formula  space group  system  theory  γ_surf [J/m2]
CaCdZn(010) surface  Ima2  16.0 Å thick film  PET-OMAD-S (machine-learned potential)  0.81